compound; system; theory; remark; result
the aqueous cleavage of the Si-Si bond of SiH(SiH3)(OH)-SiH3 (a cluster model of silicon) by OH⁻ with N(CH3)4⁺; 3 further explicit waters, etchant at 1 mol/L, its parts already together, associative path; ωB97M-V/SMD//B3LYP-D4; this method missed its lab check; relative electronic energy of the product complex (separated reactants set to zero) -169.4 kJ mol⁻¹
amorphous HfO2 with 6.7 OH per nm², then modified (added HCl: 3.3 per nm²); recoil ejection of HfCl(OH2) from the surface, kick along the outward normal to the group fragment of 1 Hf, 1 Cl, 1 O and 2 H as a whole, which has 5 Hf-O bonds to the surface and whose Hf lies 2.37 Å below the highest atom, 1.19 nm² cell at 0 K, one trajectory after a recoil of 11.6 eV, the departing fragment being the kicked atoms with any ligands that hung on them, less any that have broken away; r²SCAN molecular dynamics; "may be off, as the trajectory didn't conserve energy well; a learned potential made the glass"; "maximum decelerating force on the outgoing fragment 6.81 eV/Å; vertical rise of the escaping fragment at the force maximum 0.96 angstrom"
Si₃N₄(0001) (β phase, NH₂: 6.0 nm⁻², NH: 6.0 nm⁻²); "C atom (in C13H17HfO; bonded to H, 2 C and Hf; one of 8 alike) of the adsorbed product of the step N-H* + Hf(MeCp)2Me(OMe) → N-Hf(MeCp)2(OMe)* + CH4, adsorption density 0.67 nm⁻²"; PBEsol ΔSCF on r²SCAN+rVV10 geometries; "not checked against measurements; the product may have lower forms"; core-level C 1s binding-energy shift (relative to C bonded to H, 2 C and Hf in gaseous Hf(MeCp)2Me(OMe), a mean over 4 such atoms) -1.05 eV
α-cristobalite SiO₂(101) slab bearing 4.9 single silanols (≡Si-OH) per square nanometer of surface; "band of the Si-O stretch of O bonded to C and Si (mixed with the symmetric Si-C stretch of CH3 bonded to Si; one mode per cell) at the reacting site after the step O-H* + SiMe3(OEt) → O-SiMe2(OEt)* + CH4, computational cell 1.6 nm² in area"; DFT (PBEsol); "not checked against measurements; the product may have lower forms"; out-of-plane IR intensity per cell 9.1 km/mol
reaction Al(CH3CH(CH2)CH3)2(CH3O)* → Al(CH3CH(CH2)CH3)2* + CH3O* on Al-terminated D023-ZrAl3(110); -; RPBE//rev-vdW-DF2; this method puts whole depositions too far uphill; reaction energy relative to isolated adsorbed species, without coadsorbate interactions -0.02 eV
V_O–Cl complex near the Al₂SiO₅/GaN(0001) interface; Ga-face (0001) GaN/a-Al₂SiO₅ interface 1, 0.8 Å into the Al₂SiO₅; HISS; "one site in one model; a lower structure may be missing; not checked against measurements"; "energy cost of removing the bound Cl as a free atom with the Fermi energy at the valence band edge Ev of GaN 0.77 eV; Cl binding energy Eb (free-atom reference, positive if bound, EF at GaN midgap) 2.80 eV"
Sb substituting for Si at the coincidence interface of Si-terminated CoSi2(111) with bcc Ta(110); one solute atom per 1.22 nm², matched at 5:8 surface cells, rotated by 24.7°, Ta strained by 0.5% and -1.5%; r2SCAN meta-GGA; "not checked against measurements; an idealized interface, with no sites tried inside the Ta"; solute segregation energy to the energetically preferred site from a substitutional site in bulk CoSi₂ (negative if bound) 0.05 eV
non-crystalline Ga₂O₃; "O atom (bonded to 3 Ga; 3.58 Å from the defect) at interstitial H (charge -1; as H on metal; nearest metals Ga at 1.6 Å, Ga at 2.0 Å, Ga at 3.1 Å, Ga at 3.6 Å and Ga at 3.6 Å)"; r2SCAN meta-GGA; "not checked against measurements; a learned potential made the glass; usually not the lowest form at this charge; without the cell's charged background, about 0.2 eV higher per unit of positive charge; with the core hole its sign may differ"; "O 1s BE shift (initial state only) vs. mean O BE of the defect-free film -0.13 eV; initial-state O 1s core-level binding energy shift relative to the same atom in the defect-free structure 0.09 eV"
gaseous SnMeI2; name: diiodo(methyl)tin; binary-encounter-Bethe (BEB) theory on G0W0 levels//ωB97X-D3(BJ); not checked against measurements; "10 eV total electron ionisation (EI) cross-section 0.461 Å²; 12 eV total electron ionisation (EI) cross-section 2.61 Å²; 15 eV total electron ionisation (EI) cross-section 6.06 Å²; 20 eV total electron ionisation (EI) cross-section 10.9 Å²; 30 eV total electron ionisation (EI) cross-section 16.3 Å²; 50 eV total electron ionisation (EI) cross-section 19.0 Å²"
reaction AlI3* → AlI2* + I* on Al-terminated θ-CuAl2(001) precovered with 2.2 dmap per nm²; 1.83 nm² cell, dmap: 1-dimethylamino-2-propoxide; harmonic transition-state theory on r²SCAN+rVV10//rev-vdW-DF2; "the same calculation in rev-vdW-DF2 missed its lab check on clean surfaces' barriers; the surface itself rearranges; may be too fast, as any rise to the separated fragments isn't counted"; "log10 k_fwd (s⁻¹) at 200 °C 10.4; log10 k_fwd (s⁻¹) at 300 °C 10.8; log10 k_fwd (s⁻¹) at 400 °C 11.1"
additional Mo atom in BPSG containing three B and two P atoms for every 14 Si atoms; net charge +1, mean of the cells; r2SCAN meta-GGA; "the glass is a bond-switching model; an electronic state is unsure"; "Bader charge of Mo at the transition state of migration 1.32 e; N↑ − N↓ at the saddle point of migration 4 Bohr magnetons; NN distance of Mo (migration transition state, TS) 1.96 angstrom; strain energy of the glass at the transition state of migration 4.63 eV"
a-GaZnO (Ga:Zn = 1:1); "Zn atom (bonded to 4 O and 1 H; to 4 O without the defect; 2.09 Å from the defect) at interstitial H (charge -1; as H on metal; nearest metals Ga at 1.6 Å, Zn at 2.1 Å, Ga at 2.9 Å, Zn at 3.0 Å and Zn at 3.3 Å)"; r2SCAN meta-GGA; "such values missed their lab check; a learned potential made the glass; usually not the lowest form at this charge"; "⁶⁷Zn quadrupolar coupling constant C_Q -21.3 MHz; EFG asymmetry parameter η 0.52"